Ca$_{4}$SiI$_{2}$Br$_{2}$ (space group P$\bar{4}$2m) by PBEsol -> mean electron effective mass 0.21 m_e
Mo$_{2}$S$_{3}$Se (space group Pm), nanosheet, 1L by r2SCAN -> mean electron effective mass 0.47 m_e
Ga2LaYO6 (space group R32) by PBE -> mean electron effective mass 0.49 m_e
Na4MoWO8 (space group F-43m) by r2SCAN (remark: doubtful) -> mean electron effective mass 7.67 m_e
Mg2GeSiN4 (space group Pc) by optB88-vdW -> mean electron effective mass 0.29 m_e
RbSn$_{4}$P$_{3}$O$_{12}$ (space group F$\bar{4}$3c) by PBEsol (remark: doubtful: the result may have an error that comes from the set-up or the analysis) -> mean electron effective mass 1.24 m_e
Sc2GeSiO7 (space group Cm) by PBEsol -> mean electron effective mass 2.21 m_e
Zn$_{4}$Hf$_{3}$ZrO$_{12}$ (space group R3) by PBEsol -> mean electron effective mass 0.41 m_e
Sn$_{3}$ZnO$_{4}$ (space group Pmm2) by r2SCAN+D3(BJ)-ATM -> mean electron effective mass 0.48 m_e
Pt4Se3STe4, sheet by PBEsol -> mean electron effective mass 1.96 m_e
rhombohedral BN, nanosheet, N = 2 layers by LDA (remark: doubtful) -> mean electron effective mass 0.52 m_e
BiScSb$_{2}$Se$_{2}$Te$_{4}$ (space group Pm) by PBE -> mean electron effective mass 0.41 m_e
In2Al3GaN6 (space group P1) by PBEsol -> mean electron effective mass 0.21 m_e
SrPbTi$_{2}$O$_{6}$ (space group Fm$\bar{3}$m) by r2SCAN (remark: doubtful) -> mean electron effective mass 0.65 m_e
ScGa$_{2}$PO$_{7}$ (space group Cm) by PBEsol -> mean electron effective mass 0.47 m_e
Hf$_{3}$ZrSe$_{6}$S$_{2}$, nanosheet by PBEsol -> mean electron effective mass 0.33 m_e
RbNaLi2O2 (space group Pmn21) by PBEsol+D3(BJ) -> mean electron effective mass 0.45 m_e
As2Se3 (space group P21/c), sheet, 3 layers by LDA -> mean electron effective mass 0.58 m_e
ZrSn$_{2}$S$_{6}$ (space group C2/m) by r2SCAN+D3(BJ) -> mean electron effective mass 0.82 m_e
Be$_{2}$Zn$_{4}$TeS$_{2}$Se$_{3}$ (space group Cm) by PBEsol -> mean electron effective mass 0.17 m_e
TaVNb2O10 (space group Pm) by revPBE+U -> mean electron effective mass 1.55 m_e
Cd4Mg2Zn2Se3Te5 (space group Pm) by r2SCAN -> mean electron effective mass 0.13 m_e
GeSeS (space group Cc) by GLLB-SC -> mean electron effective mass 0.43 m_e
Mo$_{2}$SSe$_{2}$Te (space group P2$_{1}$/m), nanosheet, 1L by r2SCAN+D3(BJ) -> mean electron effective mass 0.55 m_e